| crystal | symmetry | method | K_0 [GPa] |
|---|---|---|---|
| LaYTa2O8 (lanthanum yttrium tantalum oxide) | P2 | PBE | 127 |